Calculated properties

| Crystal | Symmetry | Functional | Mean atomic volume [Å³ per atom] |
|---|---|---|---|
| Co5Pt2Ni | R3m | PBEsol | 11.9 |